According to HISS, an O-vacancy–N complex near the interface of SiO2 on the basal polar faces of 4H-SiC (0.9 Å inside the amorphous SiO2 layer from interface 1, which it forms with the Si face ((0001)) of 4H-SiC) (remark: one site in one model; its rebonding leaves an atom further out short of a bond; the same calculation in HSE06 missed its lab check) has a transition level above valence band of 4H-SiC (+1/0) of 0.15 eV.
At the HISS level, a near-interface V_Si at Al2O3/4H-SiC(0001) (in 4H-SiC, 1.4 Å from C-face Al2O3/4H-SiC(000-1) interface 2, site coordinated by 4 C) (remark: one site in one model; a metastable level in HSE06; the defect moves or rebonds away from this site; the same calculation in HSE06 missed its lab check) shows a transition level above valence band of 4H-SiC (+1/0) of 3.09 eV.